First-principles data

With r2SCAN, we obtain for BaZnSi5 (#62) a spin polarisation of the current, negative for the minority spin of 0.00 %, a lowest plasma frequency of any direction of 0.52 eV, a highest plasma frequency of any direction of 2.28 eV, a resistivity times mean free path of 99.9 10⁻¹⁶ Ω m², a resistivity times mean free path, along the best axis of 43.9 10⁻¹⁶ Ω m² and a resistivity times mean free path, along the worst axis of 593.5 10⁻¹⁶ Ω m².